Calculated properties

formula & symmetry & method & mean electron effective mass [m_e] \\
\hline
rhombohedral AgKB$_2$Br$_8$ & R$\bar{3}$ & r²SCAN+rVV10 & 0.51 \\
monoclinic CuBa$_2$PO & P2$_1$/m & DFT (r2SCAN) & 0.70 \\
triclinic VO$_{12}$S$_3$ & P$\bar{1}$ & r²SCAN+rVV10 & 28.00 \\
monoclinic FeP$_4$O$_{12}$ & P2$_1$ & r²SCAN+U & 22.00 \\
Cd3(PO4)2 & P21/c & DFT (r2SCAN) & 0.41 \\
rhombohedral CoMoF$_6$ (cobalt molybdenum fluoride) & R$\bar{3}$ & r²SCAN+U & 7.90 \\
FrTaB2O6 & Pmn21 & DFT (r2SCAN) & 0.81 \\
triclinic C$_{10}$H$_{10}$Br$_2$N$_2$O$_3$ & P$\bar{1}$ & r²SCAN+rVV10 & 4.40 \\
orthorhombic CuK$_2$Cl$_3$F & Amm2 & r²SCAN+rVV10 & 6.60 \\
Tl4CePu3Se8 & R-3m & r²SCAN+rVV10 & 9.90 \\
hexagonal Ho$_3$CuSnS$_7$ (holmium copper tin sulfide) & P6$_3$ & DFT (r2SCAN) & 0.71 \\
CaZnO2 & Pnma & DFT (r2SCAN) & 0.38 \\